compound & symmetry & system & theory & result \\
\hline
P2TeS6 & R3 & (0001) slab, top layer 3 S, then P & r2SCAN+rVV10 & surface energy averaged over both terminations 0.13 J/m^2; cleavage energy 16.1 meV/Å^2; mean tensile surface stress τ (in-plane average) -0.1 N/m \\
Y4ON3 & Pm-3m & (210) surface, ending in Y2N2 over Y2ON and, on the other side, ending in Y2ON over Y2N2 & r²SCAN & surface energy averaged over both terminations 1.77 J/m^2; mean tensile surface stress τ (in-plane average) 1.2 N/m \\
Ga4BiAs3 & Amm2 & (010) surface, ending in Ga over 2 As and, on the other side, ending in Ga2BiAs over Ga & r2SCAN+rVV10 & surface energy averaged over both terminations 0.67 J/m^2; mean tensile surface stress τ (in-plane average) 0.6 N/m \\
Cu2BeGeTe4 & I-4 & (110) slab, top layer CuGeTe2, then CuBeTe2 and, on the other side, top layer CuBeTe2, then CuGeTe2 & r2SCAN+rVV10 & surface energy averaged over both terminations 0.60 J/m^2; mean tensile surface stress τ (in-plane average) 0.5 N/m \\
ZrTiNi2Cu2Al2 & P-4m2 & (001) slab, top layer ZrAl, then NiCu and, on the other side, top layer NiCu, then TiAl & r²SCAN & surface energy averaged over both terminations 2.12 J/m^2; mean tensile surface stress τ (in-plane average) 3.2 N/m \\
La16Ni8O33 & I-4 & (001) slab, top layer O, then 4 O and, on the other side, top layer 4 O, then 4 La & r²SCAN & surface energy averaged over both terminations 1.18 J/m^2; mean tensile surface stress τ (in-plane average) 2.4 N/m \\
PdAu4In2 & Cmmm & (010) slab, top layer 4 Au, then PdIn2 and, on the other side, top layer PdIn2, then 4 Au & r²SCAN & surface energy averaged over both terminations 0.88 J/m^2; mean tensile surface stress τ (in-plane average) 0.8 N/m \\
IrV3O9 & C2/c & (10-1) slab, top layer O, then O & r2SCAN+U & surface energy averaged over both terminations 0.79 J/m^2; unoccupied surface-state depth (Ec − Ess) 0.60 eV; mean tensile surface stress τ (in-plane average) -0.2 N/m \\
YScAu6 & Pmm2 & (100) slab, top layer ScAu3, then YAu3 and, on the other side, top layer YAu3, then ScAu3 & r²SCAN & surface energy averaged over both terminations 1.10 J/m^2; mean tensile surface stress τ (in-plane average) 1.9 N/m \\
Sr2ZnF6 & Cmce & (112) slab, top layer SrF (out of SrF2), then F, ZnF2, F, SrF2 and F and, on the other side, top layer F (out of SrF2), then F and Sr & r²SCAN & surface energy averaged over both terminations 0.63 J/m^2; unoccupied surface-state depth (Ec − Ess) 0.24 eV; mean tensile surface stress τ (in-plane average) 0.5 N/m \\
Ag2CdSnTe3S & Cm & (11-1) slab, top layer Ag, then Te and, on the other side, top layer Te, then Sn & r2SCAN+rVV10 & surface energy averaged over both terminations 0.42 J/m^2; mean tensile surface stress τ (in-plane average) 0.6 N/m \\
Hf2MnFe3 & R-3m & (01-12) slab, top layer a half layer of Hf, then MnFe and, on the other side, top layer a half layer of Hf, then 2 Fe & r²SCAN & surface energy averaged over both terminations 2.61 J/m^2; mean tensile surface stress τ (in-plane average) 1.1 N/m \\